First-principles data

Formula	Case	Method	Remark	Removal energy (at the easiest site found, with any ligands taken from the surface) [eV]
Ge(100)-(2×1), with one H on each dimer atom, after adsorbing 0.8 HCl per nm²	removal of one surface atom as GeH2(g), 1.28 nm² cell	r2SCAN+rVV10	not checked against measurements; a rebuilt layer, which a real surface needn't reach; an upper bound	3.99